Crystal & System & Theory & Remark & Result \\
\hline
freestanding ZrO2 membrane with (111) faces and 8 cation layers, derived from the polar oIII polymorph (Pca2_1) & polar axis [001], adsorbed species: OH⁻ (positive face) and H⁺ (negative face), 1 each per 46 Å² & r2SCAN+rVV10 & not checked against measurements; sensitive to the arrangement of H & E_vac(P+ face) − E_vac(P− face) 0.54 eV; IP − IP_bare (each from the bulk valence band edge and averaged over both faces) -0.76 eV \\
freestanding Hf0.5Zr0.5O2 membrane with (101) faces and 8 cation layers, derived from the polar oIII polymorph (Pca2_1) & polar c axis, alternating Hf/Zr planes, F⁻ and H⁺ added to the positive and negative faces respectively, 1 of each per 37 Å² surface cell & PBEsol on r2SCAN+rVV10 geometries & not checked against measurements; sensitive to the arrangement of H & E_vac(P+ face) − E_vac(P− face) 0.79 eV \\
freestanding HfO2 membrane with (001) faces and 6 cation layers, derived from the polar oIII polymorph (Pca2_1) & 1 NH3 added per 26 Å² cell on each of the two surfaces, polar c axis, (+) and (−) faces those of the as-cut slab & HSE06 on r2SCAN+rVV10 geometries & not checked against measurements; the film left that phase as it relaxed, and what it became depends on the search; sensitive to the arrangement of H & E_vac(P+ face) − E_vac(P− face) 0.00 eV \\